| compound | space group | case | theory | result |
|---|---|---|---|---|
| strontium metaborate | P2<sub>1</sub>/c, #14 | at T = 300 K | r2SCAN | median v<sub>g</sub> (heat carriers, highest-κ direction) 2.8 km s⁻¹; median lifetime of the phonons responsible for heat conduction along the easiest heat-flow direction 12 ps |
| Sc<sub>2</sub>CF<sub>2</sub> | P-3m1, #164 | at T = 600 K | r²SCAN+rVV10 | median group speed of heat-carrying modes in the direction of poorest heat conduction 2.4 km s⁻¹; median relaxation time τ of the heat carriers in the most thermally resistive direction 1.0 ps |
| Li2Cu2TeO6 | C2/m | at 300 K | r2SCAN | median group speed of heat-carrying modes in the direction of poorest heat conduction 1.9 km s⁻¹; median relaxation time τ of the heat carriers in the most thermally resistive direction 14 ps |
| BaCaZnP<sub>2</sub> | Cmc2<sub>1</sub>, #36 | at T = 600 K | r²SCAN+rVV10 | median v<sub>g</sub> (heat carriers, highest-κ direction) 1.5 km s⁻¹; median lifetime of the phonons responsible for heat conduction along the easiest heat-flow direction 3.8 ps |
| CuCr<sub>3</sub>O<sub>8</sub> | C2/m, #12 | at T = 300 K | r²SCAN+U | median v<sub>g</sub> (heat carriers, highest-κ direction) 2.5 km s⁻¹; median lifetime of the phonons responsible for heat conduction along the easiest heat-flow direction 2.4 ps |
| AuAlTe | C2/m | at 300 K | r²SCAN+rVV10 | median v<sub>g</sub> (heat carriers, highest-κ direction) 1.3 km s⁻¹; median lifetime of the phonons responsible for heat conduction along the easiest heat-flow direction 18 ps |
| CsYbS<sub>2</sub> | P6<sub>3</sub>/mmc, #194 | at T = 300 K | r²SCAN+rVV10 | median group speed of heat-carrying modes in the direction of poorest heat conduction 1.4 km s⁻¹; median relaxation time τ of the heat carriers in the most thermally resistive direction 20 ps |
| Hg2OI | C2/c | at 300 K | r²SCAN+rVV10 | median v<sub>g</sub> (heat carriers, highest-κ direction) 0.81 km s⁻¹; median lifetime of the phonons responsible for heat conduction along the easiest heat-flow direction 3.3 ps |